Computed values

We ran DFT-r2SCAN on Ag₂MgHgAs₂S₆ (P1) and found that its conduction-band effective mass is 0.53 m_0.
When MnSbS₃ (R3̄) (-1.6% isotropic strain within the (0001) plane) is calculated with vdW-DF-C09, the conduction-band effective mass is 0.80 m_0.
When B₂NP (Ima2) is calculated with GFN1-xTB (tight binding), the conduction-band effective mass is 0.88 m_0.
We ran revPBE+D3(BJ) on K₄NaAgCl₆ (Cmmm) (under +2.25% shear between [010] and [001]) and found that its conduction-band effective mass is 0.54 m_0.
When ZnSn2O5 (Cmcm) is calculated with LAK, the conduction-band effective mass is 0.25 m_0.
We ran DFT (LDA) on Ge₃SiO₈ (Cmmm) and found that its conduction-band effective mass is 0.26 m_0.
We ran DFT-r2SCAN on 2H-silicon carbide (P6₃mc) ([0001] axis strained uniaxially by -1%) and found that its conduction-band effective mass is 0.35 m_0. Measurements on unstrained SiC (alpha, wurtzite, P63mc) find an electron mass of 0.6 m_e (300 K).
When titanium orthosilicate (P3̄m1) is calculated with DFT-PBEsol, the conduction-band effective mass is 1.24 m_0.
We ran DFT-PBEsol on CaNiSi₂O₆ (C2/c) and found that its conduction-band effective mass is 3.15 m_0.
When Hf₂Si₃C₅ (R3m) ((0001)-plane biaxial strain: +3%, cell clamped out of plane) is calculated with DFT-PBE, the conduction-band effective mass is 0.74 m_0.
We ran DFT (LDA) on HgZn₅Se₆ (Pm) and found that its conduction-band effective mass is 0.06 m_0.
When Sr2TiMnO6 (Fm-3m) (+2.4% biaxial strain in the (001) plane) is calculated with DFT (LDA) (remark: doubtful), the conduction-band effective mass is 0.53 m_0.
We ran DFT-PBEsol on Tl₂CsScF₆ (I4/m) (at p = 2 GPa) and found that its conduction-band effective mass is 0.50 m_0.
When Mg₆Zn₂Te₇Se (Imm2) (-1.5% isotropic strain within the (001) plane) is calculated with DFT-PBEsol, the conduction-band effective mass is 0.27 m_0.
When HfSiC₂ (R3m) ((0001)-plane biaxial strain: +3%, cell clamped out of plane) is calculated with DFT-PBEsol (remark: doubtful), the conduction-band effective mass is 0.90 m_0.
We ran PBE+D3(BJ) on Tl₄Ga₄S₃Se₅ (P3m1) (-1% isotropic strain within the (0001) plane) (remark: doubtful: the gap is so narrow that the bands may be inverted) and found that its conduction-band effective mass is 0.05 m_0.